DFT results

[r2SCAN+rVV10//rev-vdW-DF2] AlH(CH3) adsorbed on Al/Ir-terminated IrAl(110) precovered with 7.8 CH3 per nm², 1.02 nm² cell (remark: the same calculation in rev-vdW-DF2 missed its lab check on clean surfaces; the surface itself rearranges; the layer rearranges into a higher form than its reference, and a lower one may exist; a bond is so stretched that an adsorbate may be little more than its pieces): change in adsorbate binding energy from the clean surface (positive = weakened, negative = strengthened) = 1.96 eV
[rev-vdW-DF2] pristine Al(111), ordered monolayer of the amine C4H11N (R-NH2 → RNH2*, R = butyl), 4.15 molecules per nm², 2 per cell: tail gauche bond count = 0 per cell, mean number of adsorbate–substrate bonds = 1 per molecule, average length of the bonds between the molecule's nitrogen and surface aluminum = 2.13 Å
[RPBE//rev-vdW-DF2] reaction Ti(CH3)2Cp2* → Ti(CH2)(CH3)Cp2* + H* on Si-terminated C54-TiSi2(111) precovered with 8.8 Cl per nm², 1.82 nm² cell (remark: the barrier may be far too high, as the path may not begin at the reactant's lowest pose; the surface itself rearranges; counts from the reactant's rearranged layer; the top may be too high, as its layer is in a higher form than the reactant's; may include a further rebuilding of the surface; only an estimate, as no saddle converged; it binds differently on the clean surface): transition-state destabilization relative to the clean surface, both energies referenced to the gas (positive = less stable) = 2.75 eV
[r²SCAN] amorphous oxide with a metal composition of In:Ga:Zn = 2:1:3, Zn atom (bonded to 4 O at 1.89 to 2.00 Å), defect-free, quenched sample 3 (remark: such values missed their lab check; a learned potential made the glass): ⁶⁷Zn quadrupole coupling C_Q (eQV_zz/h) = -19.4 MHz, quadrupolar asymmetry = 0.82